DFT results

compound & symmetry & method & vib. free energy (50 K) [meV atom⁻¹] & vib. free energy (100 K) [meV atom⁻¹] & vib. free energy (200 K) [meV atom⁻¹] & vib. free energy (298 K) [meV atom⁻¹] & vib. free energy (600 K) [meV atom⁻¹] & vib. free energy (1000 K) [meV atom⁻¹] \\
\hline
Ti$_{2}$CaSrN$_{4}$ & No. 99 & r2SCAN & 66 & 65 & 56 & 39 & -49 & -220 \\
Ga$_{2}$Ca$_{3}$P$_{4}$ & No. 58 & r2SCAN & 38 & 36 & 21 & -4 & -121 & -336 \\
NaFeSe$_{2}$O$_{8}$ & No. 12 & r²SCAN+U & 72 & 70 & 59 & 41 & -48 & -221 \\
Pd$_{3}$Sr$_{2}$O$_{8}$ & No. 12 & r2SCAN & 66 & 65 & 56 & 40 & -45 & -214 \\
Ti$_{3}$La$_{4}$O$_{12}$ & No. 148 & r2SCAN & 60 & 59 & 48 & 30 & -63 & -243 \\
Ba2Ta6O15(SeO3)2 & C2/m & r2SCAN & 65 & 63 & 52 & 33 & -61 & -241 \\
MoPdBaO$_{6}$ & No. 149 & r2SCAN & 65 & 62 & 51 & 32 & -62 & -241 \\
Dy5Ni2Sb & I4/mcm & r2SCAN & 17 & 9 & -22 & -64 & -239 & -531 \\
Ba3ZnIr2O9 & P63/mmc & r2SCAN & 52 & 49 & 36 & 14 & -93 & -292 \\
NdNaSe$_{2}$ & No. 166 & r²SCAN+rVV10 & 23 & 18 & -6 & -41 & -193 & -455 \\
CdEr$_{2}$S$_{4}$ & No. 227 & r2SCAN & 33 & 29 & 9 & -21 & -154 & -391 \\
Mg$_{2}$CaSb$_{2}$ & No. 164 & r²SCAN+rVV10 & 29 & 25 & 4 & -27 & -166 & -410 \\
MoHoSr$_{2}$O$_{6}$ & No. 14 & r²SCAN+U & 55 & 53 & 40 & 20 & -82 & -273 \\
Mg5Si2O8F2 & P21/c & r2SCAN & 82 & 82 & 77 & 65 & -3 & -148 \\
C$_{6}$H$_{4}$Cl$_{2}$CuN$_{2}$S & No. 11 & r²SCAN+rVV10 & 163 & 161 & 153 & 141 & 78 & -47 \\
η-Ni$_{2}$Ti$_{4}$O & - & r2SCAN & 46 & 44 & 33 & 12 & -92 & -288 \\
LaRhSbO6 & P312 & r2SCAN & 67 & 65 & 55 & 38 & -49 & -220 \\
InTaO4 & C2/m & r2SCAN & 67 & 65 & 55 & 37 & -53 & -227 \\
Cr$_{3}$NiS$_{6}$ & No. 148 & r2SCAN & 43 & 41 & 28 & 6 & -104 & -307 \\
GaZr$_{3}$O & No. 63 & r2SCAN & 39 & 37 & 23 & -2 & -118 & -331 \\
SrCu2SiS4 & I-42m & r2SCAN & 39 & 34 & 16 & -13 & -142 & -371 \\
Cr4V2O9 & P-3c1 & r²SCAN+U & 76 & 75 & 70 & 59 & -11 & -157 \\
NiZrP$_{2}$ & No. 129 & r2SCAN & 43 & 41 & 29 & 7 & -102 & -304 \\
GaNbO4 & C2/m & r2SCAN & 72 & 71 & 63 & 48 & -32 & -193 \\
2H-silicon carbide & No. 186 & r2SCAN & 112 & 112 & 110 & 103 & 58 & -51 \\
chalcopyrite silver indium selenide & - & r²SCAN+rVV10 & 21 & 13 & -17 & -57 & -226 & -509 \\
stannite Cu2CdSiTe4 & I-42m & r²SCAN+rVV10 & 25 & 19 & -7 & -43 & -199 & -464 \\
alpha-cristobalite silica & No. 92 & r2SCAN & 105 & 104 & 97 & 85 & 19 & -117 \\
6H-cadmium iodide & No. 156 & r²SCAN+rVV10 & 12 & 2 & -34 & -83 & -276 & -592 \\
InHgCuTe$_{3}$ & No. 8 & r²SCAN+rVV10 & 17 & 9 & -23 & -66 & -242 & -537 \\
KGdW2O8 & C2/c & r2SCAN & 67 & 65 & 54 & 35 & -58 & -236 \\
alpha-lead dioxide & - & r2SCAN & 56 & 53 & 40 & 19 & -83 & -274 \\